Simulation summary

hexagonal ZrBaSe$_3$
functional: r2SCAN+rVV10
plasma frequency: 0.40 eV
rms Fermi velocity ⟨v_F²⟩^(1/2): 2.17 ×10⁵ m/s
ρ$_{0λ}$ product: 741 ×10⁻¹⁶ Ω m²
smallest intraband plasma frequency: 0.35 eV
plasma frequency along the direction where it is highest: 0.42 eV
product of bulk resistivity and mean free path (ρ$_{0λ}$) along the optimal axis: 642 ×10⁻¹⁶ Ω m²

wurtz-stannite CdLi$_2$SiS$_4$
functional: r2SCAN
average QTAIM atomic volume of Li: 3.6 Å^3
average QTAIM atomic volume of Cd: 20.2 Å^3
average QTAIM atomic volume of Si: 5.7 Å^3
average QTAIM atomic volume of S: 33.0 Å^3

Ca-Pd-Ag compound Ca$_2$PdAg (space group P2$_1$/m, no. 11)
functional: r2SCAN
plasma frequency: 4.44 eV
rms Fermi velocity ⟨v_F²⟩^(1/2): 6.70 ×10⁵ m/s
ρ$_{0λ}$ product: 17.9 ×10⁻¹⁶ Ω m²
smallest intraband plasma frequency: 3.96 eV
plasma frequency along the direction where it is highest: 5.09 eV
product of bulk resistivity and mean free path (ρ$_{0λ}$) along the optimal axis: 14.4 ×10⁻¹⁶ Ω m²

K$_2$NaAg$_3$C$_6$N$_6$ (space group P-31m, no. 162)
functional: r2SCAN
hole effective mass in the ab plane: 2.1 m_0
m$_h$* along c: 20 m_0

barium calcium silver sulfide (Ba$_2$CaAg$_2$S$_4$) (space group C2/m, no. 12)
functional: r2SCAN+rVV10
average volume per atom: 24.2 A^3/atom

C$_{32}$H$_{16}$Cl$_2$N$_8$Sn (space group P-1, no. 2)
functional: r2SCAN+rVV10
average electron effective mass: 2.40 m_0

Ti-Ta-In compound Ti$_4$Ta$_2$In (space group C2/m, no. 12)
functional: r2SCAN
worst-axis resistivity scaling figure of merit ρ$_0$ × λ: 28.0 ×10⁻¹⁶ Ω m²
spin polarization of the current: -15 %

HfRhAu (space group I4mm)
functional: r2SCAN
reflectivity for light of wavelength 450 nm: 44 %
reflectivity for light of wavelength 550 nm: 41 %
reflectivity for light of wavelength 633 nm: 39 %
reflectivity for light of wavelength 650 nm: 39 %

zirconium phosphide (ZrP$_2$) (space group P4/nmm, no. 129)
functional: r2SCAN
Fermi-level density of states: 0.32 per eV per atom

yttrium iron aluminum carbide (Y$_2$Fe$_2$Al$_2$C) (space group C2/m, no. 12)
functional: r2SCAN
shear modulus μ: 55.8 GPa
tensile modulus: 139 GPa
transverse contraction ratio: 0.25
mass density: 4.87 g/cm³
incompressibility K: 91.0 GPa
Ranganathan–Ostoja-Starzewski anisotropy index: 0.93

K$_2$H$_7$P$_3$O$_9$ (space group P-1, no. 2)
functional: r2SCAN
average electron effective mass: 3.70 m_0

Gd-Ni-Zn compound GdNiZn (space group P-62m, no. 189)
functional: r2SCAN
average volume per atom: 17.9 A^3/atom

hafnium cobalt carbide (HfCoC) (space group P-62m, no. 189)
functional: r2SCAN
remark: metallic, and in good metals electrons carry most of the heat
Pugh's ratio B/G: 1.72
speed of longitudinal sound waves: 5.98 km s⁻¹
transverse elastic wave velocity v$_t$: 3.42 km s⁻¹
mean sound speed: 3.80 km s⁻¹
characteristic Debye temperature Θ: 508 K
κ$_L$,min: 1.4 W/(m K)

ZnNbO3F (space group C2/m)
functional: r2SCAN shifted to the HSE06 gap
energy at which direct absorption first reaches 1 per micrometre: 5.53 eV
computed absorption onset relative to the band gap: 0.12 eV
energy at which direct absorption first reaches 10 per micrometre: 5.81 eV
coefficient of direct absorption for 589 nm light: 0.00 per μm
ideal PCE at 0.5 μm absorber thickness (direct transitions only): 0.0 %

Zr-Rh-Zn-Ga compound ZrRh$_4$Zn$_2$Ga (space group P4/mmm, no. 123)
functional: r2SCAN
real part ε$_1$ of the complex permittivity for 633 nm light: 9.7
dielectric loss factor ε″ at 633 nm wavelength: 19

bismuth aluminum selenide (BiAlSe$_2$) (space group C2/c, no. 15)
functional: r2SCAN+rVV10
absorptive part ε$_2$ of the interband dielectric function averaged from 800 to 2500 nm: 0.93